half-Heusler TiIrSb (F-43m) was studied in PET-OMAD-S+D3(BJ) (machine-learned potential), where its polycrystalline longitudinal sound velocity equals 4.285 km/s, its transverse sound velocity v_t of the polycrystalline aggregate equals 1.960 km/s and its Debye temperature from elastic wave velocities equals 249.1 K.
ScAgZnAl (F-43m) was studied in PET-OMAD-S (machine-learned potential), where its polycrystalline longitudinal sound velocity equals 4.679 km/s, its transverse sound velocity v_t of the polycrystalline aggregate equals 2.240 km/s and its Debye temperature from elastic wave velocities equals 294.5 K.